Computed values

benzotriazole adsorbed on diamond(100)-(2×1), with one H on each dimer atom (coverage 0.99 × 10¹⁴ cm⁻², molecular state) was studied in r²SCAN+rVV10, where its slab deformation energy equals 0.00 eV, its distortion energy of the adsorbate, E_dist,ads equals 0.00 eV, its adsorbate-surface interaction energy relative to the deformed fragments equals -0.56 eV and its E_ads,nl (nonlocal dispersion part of the adsorption energy) equals -0.42 eV.

Within LC-ωPBE-D3(BJ)/SMD//B3LYP-D4, the aqueous cleavage of the Si-F bond of Si(OSiH3)2(OH)-F (a cluster model of fluorinated SiO2) by acid hydrolysis with H3O⁺ (explicit solvation by 3 further H2O, 1 mol dm⁻³ etchant, by an associative mechanism) (remark: this method missed its lab check; probably too high, as the hydronium must stay beside the bond) is found to have a Δ‡G at 25 °C (greatest increase from the reactants or any preceding local minimum) of 92.3 kJ/mol and a log10 of the Eyring rate constant per bond (s⁻¹) at 25 °C and 1 M etchant of -3.4.

aqueous-phase silicon–nitrogen bond scission by HF with H3O⁺ participation in silicon oxynitride modeled as the Si(OSiH3)2(OH)-NHSiH3 cluster (microsolvated by 3 additional H2O, c(preassociated etchant) = 1 mol/L, associative path) was studied in ωB97M-V/SMD//B3LYP-D4 (remark: this method missed its lab check), where its free energy of the pre-reaction complex with respect to the isolated reactants at 25 °C equals 15.8 kJ/mol, its relative Gibbs energy of TS1 (Si-F bond forming and H transfer, 25 °C, separated reactants taken as zero) equals 27.4 kJ/mol, its free energy ΔG of the reaction intermediate referenced to infinitely separated reactants (adduct, 25 °C) equals -14.7 kJ/mol, its ΔG‡(TS2) with respect to the separated reactants for Si–N bond scission at 25 °C equals 2.3 kJ/mol and its ΔG of the product complex vs. separated reactants (25 °C) equals -57.6 kJ/mol.

The reaction Mo(NMe2)4 → C8H23MoN4* + H* (by C-H scission; Mo(NMe2)4 = tetrakis(dimethylamido)molybdenum) at a full inhibitor layer of butanethiol (bound by BuSH → C4H9S* + ½ H2; 5.9 per nm²) on pristine Mo(110) (10 Pa gas pressure, 1.54 nm² cell) was studied in transition-state theory on optB88-vdW//r²SCAN+rVV10 (remark: not checked against measurements; a structure isn't fully relaxed; from a constrained structure, not a true saddle; its electronic state is in doubt; the final products' energy is unknown; the inhibitors move aside, over an unknown barrier; with estimated vibrations), where its log10(net TOF / s⁻¹) at 150 °C, without competing reactions equals -82.5, its log10(net TOF / s⁻¹) at 250 °C, without competing reactions equals -67.8 and its log10(net TOF / s⁻¹) at 350 °C, without competing reactions equals -57.7.

Within hybrid DFT (HSE06), intact Hf–O bond near the amorphous HfO2/amorphous InGa3Zn2O8 interface (1.6 Å into the amorphous HfO2 from interface 2, total charge 0, reaction: Hf-O + HF → Hf-F + H-O) (remark: one path at one site in one model; the start was held apart, and is no minimum; a doubtful saddle; no saddle lies above both ends; more than one step, with one saddle converged; not checked against measurements) is found to have a forward reaction barrier of 0.00 eV.

the reaction Ru(EtCp)(dmpd)* → Ru(dmpd)* + (EtCp)* on Ru(0001) precovered with 0.6 (EtCp) per nm² (1.59 nm² cell, dmpd: 2,4-dimethylpentadienyl) was studied in rev-vdW-DF2 (remark: DFT didn't follow the whole path; the saddle is mainly another motion than the bond's breaking), where its length of the breaking Ru-C bond in the transition state equals 2.16 Å, its magnitude of the TS imaginary frequency with the slab atoms held fixed equals 51 cm⁻¹, its Q_ads^TS (Bader, net) equals -0.16 e and its change in forward activation energy on including zero-point energy equals -0.13 eV.

Within ωB97M-V//PBE0-D3(BJ), gaseous Fe(PF3)4 is found to have a ground-state 2S+1 of 3.

Within r²SCAN + one-dimensional multiphonon theory with HSE06 coupling, V_O–As_Si in α-quartz SiO2 (overall spin moment 0 μB when the defect charge is +1, 1 μB when it is 0, metastable arrangement when it is 0) (remark: one vibration describes it poorly; from an extrapolated curve; near or past the s-wave limit, so it only shows fast capture; such values missed their lab check badly, and real capture can be far faster) is found to have a direct nonradiative multiphonon electron capture cross section at room temperature, initial charge state +1 of 4e-14 cm².

Within ωB97M-V//ωB97X-D3(BJ), the gas-phase ion-pair formation e⁻ + MnMe → Mn⁺ + CH3⁻ + e⁻ (remark: not checked against measurements; a ground state's spin is unsure) is found to have an Eth (thermochemical, 0 K) of 8.69 eV.

Within DFT (PBEsol), perovskite BaTiO3 with 1 N and 1 F both substituting for O per 8 formula units (minimum-energy arrangement among those tried, cell and ions relaxed to zero stress, Cm, pseudocubic directions a ≤ b ≤ c, single-domain state, fixed cell, 0 K) (remark: the same calculation in r2SCAN+rVV10 missed its lab check; functionals disagree over twofold along one direction; the cell is polar, so this may be a frozen ferroelectric's response) is found to have a lowest principal value of the static dielectric constant κ of 28.7, a principal static dielectric constant ε2 (ε1 ≤ ε2 ≤ ε3) of 132 and a largest principal static dielectric constant of 196.

The band of the rock of NH2 bonded to Si (one mode per cell) at the reacting site after the step N-HfCl3* + NH3 → N-HfCl2(NH2)* + HCl (earlier: HfCl4 binds at N-H and loses Cl as HCl) on β-Si3N4(0001) with surface densities of 6.0 nm⁻² for NH2 and 6.0 nm⁻² for NH (cell area 1.5 nm²) was studied in DFT (PBEsol) (remark: not checked against measurements; the product may have lower forms; less sure, as it couples to atoms that were held; rough, from few k-points), where its per-cell infrared absorption intensity summed over x and y in the surface plane equals 19 km/mol.

Co-for-Al substitution at the Σ5 (310)[001] symmetric tilt grain boundary in RuAl of CsCl type (solute on the roomiest Al site, 0.84 nm² of boundary per solute atom) was studied in DFT (r2SCAN) (remark: not checked against measurements), where its energy change on moving the solute from a substitutional site in bulk RuAl to the segregation site equals -0.24 eV.

NbCl5 adsorbed on OH-terminated amorphous Al2O3 (7.2 OH nm⁻²) (coverage 0.90 × 10¹⁴ cm⁻², molecular state) was studied in ωB97M-V//r²SCAN+rVV10 (remark: not checked against measurements; one small patch, and a learned potential made the glass; the surface is metastable, as it has a lower form), where its adsorption energy E_ads (negative = exothermic) equals -2.05 eV.

An In atom (neighbours O at 2.16, 2.19, 2.19 and 2.29 Å; H at 1.72 Å; nearest metal Ga at 2.93 Å; 1.72 Å from the defect) at an O vacancy holding one H (charge -1; as H on metal; the missing O was bonded to 3 In; nearest metals In at 1.6 Å, In at 1.9 Å, In at 2.1 Å, Zn at 3.0 Å and Zn at 3.3 Å) in low-density amorphous structure of InGaZnO4 at 4.75 grams per cubic centimetre was studied in HSE06 ΔSCF on r²SCAN geometries (remark: not checked against measurements; a learned potential made the glass; it may ionize in a larger cell; metals trap two of the electrons, and in HSE06 such forms are almost never as stable as charge +1; without the cell's charged background, about 0.2 eV higher per unit of positive charge), where its In 3d chemical shift in binding energy, referenced to the average of all In sites in the defect-free film equals -0.46 eV.

an interstitial H2O (molecular or as 2 OH) in a-In-Ga-Zn-O with In:Ga:Zn = 3:1:2 (charge 0, as two hydroxyls, with O bonded to Zn at 2.06 Å, In at 2.14 Å, and O bonded to Ga at 1.96 Å, In at 2.34 Å) was studied in DFT (r2SCAN) (remark: a learned potential made the glass), where its highest harmonic frequency from a partial Hessian of the defect atoms only equals 3627 cm⁻¹ and its average Bader effective charge of the O in question equals -1.28 e.

Within r²SCAN with HSE06 band edges + a hydrogenic model with r²SCAN's band mass, Cl_O in tetragonal BaTiO3 (lattice site of multiplicity 1 and Wyckoff letter b, bonded to 2 Ti, bond lengths averaging 2.05 Å) (remark: the perfect host is probably unstable at 0 K; the host's gap is unsure; this method missed its lab check) is found to have a (+/0) CTL above the VBM of 3.31 eV and a (+/0) CTL below the CBM of 0.00 eV.